First-principles data

* TiSi3O8 in P3: DFT-PBE average ε_∞ 2.402, long-wavelength refractive index n_∞ averaged over polarisation directions 1.550, signed birefringence (n_ε − n_ω) 0.003
* tetragonal SiGe2N4 in I-42d: PBEsol+D3(BJ) average ε_∞ 5.367, long-wavelength refractive index n_∞ averaged over polarisation directions 2.317, signed birefringence (n_ε − n_ω) -0.008